Computed values

- HfSe3 on PtO2: r2SCAN+rVV10 with HSE06 band edges band offset CBM(top layer) − CBM(bottom layer) -0.046 eV
- Rb2CoAuO4 [Amm2]: r2SCAN+U absolute value of the nuclear quadrupole coupling constant of gold 279 MHz, highest NQR transition frequency for Au 155 MHz
- IrPt3 [R-3m], 193Ir Mössbauer parameters: r²SCAN Ir quadrupole splitting 0.27 mm/s, EFG Vzz (Ir) 1.73 ×10²¹ V/m², iridium electric field gradient (EFG) asymmetry parameter 0.00
- NiRh4Zn2Sn [P4/mmm]: r2SCAN+SOC Rh orbital moment for magnetization along the c axis 0.015 μ_B, Rh orbital moment for magnetization along the a axis 0.014 μ_B